Computed values

formula; space group; case; theory; HSE06 hole DOS mass [m0]
orthorhombic InAl2As3; Cmc21, #36; carriers: holes; HSE06 with spin-orbit coupling where it matters, at 300 K; 0.49
GaAlAs2; P63mc; -; HSE06 with spin-orbit coupling where it matters, at 300 K; 0.46
Zn2Be4SeS5; Cm; -; HSE06 with spin-orbit coupling where it matters, at 300 K; 0.72
orthorhombic MgBeTe2; Pna21, #33; carriers: holes; HSE06 with spin-orbit coupling where it matters, at 300 K; 0.59